With DFT-HSE06, we obtain for monoclinic Cs2CuTaSe4 (C2, #5) a formation energy of -1.14 eV atom⁻¹.
Calculations on orthorhombic Rb7Mn2F11 (Cmmm, #65) with r2SCAN+U yield a magnetization M of 0.00 μB per atom.
Calculations on tetragonal LaOsPH (P4/nmm, #129) with DFT-r2SCAN yield a B_0 of 108 GPa.
Calculations on orthorhombic ZnSnAsP (I212121, #24) with r2SCANh yield a formation energy of -0.28 eV atom⁻¹.